First-principles data

V2CGe (R3m) by r2SCAN+rVV10 -> density of states within about 0.4 eV of the Fermi energy 0.627 states/eV per atom
Rh3Sn (Pm-3m) by HSE06 -> density of states within about 0.4 eV of the Fermi energy 0.563 states/eV per atom
Sr2Mg4SnGe3 (C222) by PBEsol (remark: doubtful) -> density of states within about 0.4 eV of the Fermi energy 0.187 states/eV per atom
Ta5W3 (P4/mmm) by AM05 -> density of states within about 0.4 eV of the Fermi energy 0.909 states/eV per atom